DFT results

With DFT (r2SCAN), we obtain for CsPbSb (P63mc) a calculated electronic band gap of 0.60 eV. Calculations on CdZn<sub>7</sub>Se<sub>2</sub>Te<sub>6</sub> (Pmm2) with HSEsol yield a calculated electronic band gap of 1.77 eV. With revPBE0, we obtain for Cu2GeCl6 (R-3) (on the lattice of Cu2SnCl6) a calculated electronic band gap of 2.80 eV. With hybrid DFT (HSE06), we obtain for Li<sub>3</sub>NbO<sub>4</sub> (I4/mmm) (P = 1.5 GPa) a calculated electronic band gap of 2.59 eV. Calculations on InVO4 (Cmcm) (-1.5% biaxial strain in the (100) plane) with hybrid DFT (HSE06) yield a calculated electronic band gap of 4.70 eV. With DD-PBE0, we obtain for ZnO (-3% biaxial (10-10) strain at constant perpendicular cell length) a calculated electronic band gap of 3.11 eV. Experimentally, unstrained ZnO (P63mc) has a band gap of 3.2 eV (bulk). With MN15, we obtain for In<sub>3</sub>GaP<sub>2</sub>Sb<sub>2</sub> (C2) (+3% biaxial (100) strain at constant perpendicular cell length) (remark: doubtful: the run may have ended in a false, metastable or unconverged electronic or spin state) a calculated electronic band gap of 0.43 eV. With revTPSS, we obtain for Li3MoSe3F3 (R3) a calculated electronic band gap of 0.00 eV. Calculations on Sc3In3Al2N8 (P2/m) with hybrid DFT (HSE06) yield a calculated electronic band gap of 3.15 eV. With hybrid DFT (HSE06), we obtain for Bi<sub>2</sub>O<sub>2</sub>S (Pnnm) (P = 12 GPa) a calculated electronic band gap of 1.50 eV. With AM05, we obtain for NiAu<sub>2</sub>CuSn<sub>2</sub> (Immm) (+2.25% axial strain along [001] at fixed cross-section) a calculated electronic band gap of 0.00 eV. Calculations on Ca2InGaN2 (P4mm) (at 3 GPa) with vdW-DF3-opt1 yield a calculated electronic band gap of 0.00 eV. With DFT (r2SCAN), we obtain for AgAl<sub>4</sub> (R-3m) a calculated electronic band gap of 0.00 eV. With vdW-DF3-opt2, we obtain for ZrNbV<sub>4</sub> (F-43m) (in the TaNbV<sub>4</sub> lattice) a calculated electronic band gap of 0.00 eV. Calculations on ZrZnNi<sub>4</sub> (F-43m) (P = 2.5 GPa) with HSE12s yield a calculated electronic band gap of 0.00 eV. Calculations on MgV<sub>2</sub>O<sub>6</sub> (C2/m) with AM05 yield a calculated electronic band gap of 2.62 eV. With PBEsol+DMFT, we obtain for SnMoS<sub>2</sub>Se<sub>2</sub> (P-6m2) a calculated electronic band gap of 0.00 eV. Calculations on TaPt (Cmcm) (+3% (010) biaxial strain) with hybrid DFT (HSE06) yield a calculated electronic band gap of 0.00 eV. As measured, unstrained TaPt (phase not stated) has a band gap of 0 eV (a metal, no gap). Calculations on V<sub>2</sub>Tl (I4/mmm) (in the Nb<sub>2</sub>Tl lattice) with hybrid DFT (HSE06) yield a calculated electronic band gap of 0.00 eV. With hybrid DFT (HSE06), we obtain for BiPO<sub>4</sub> (Cmcm) (P = 2 GPa) a calculated electronic band gap of 5.15 eV. When BiPO4 (phase not stated) at ambient pressure is measured, the band gap is 3.85 eV. With DD-RSH-CAM, we obtain for ordered Cs<sub>0.5</sub>Rb<sub>0.5</sub>O (C222<sub>1</sub>) a calculated electronic band gap of 5.63 eV. Calculations on Cd<sub>2</sub>Zn<sub>3</sub>SSe<sub>4</sub> (R3m) with HISS yield a calculated electronic band gap of 2.29 eV. With hybrid DFT (HSE06), we obtain for CaMgNb<sub>2</sub>B<sub>8</sub> (Immm) a calculated electronic band gap of 0.00 eV. Calculations on SiNH<sub>6</sub>F (R3m) with DD-PBE0 yield a calculated electronic band gap of 9.10 eV.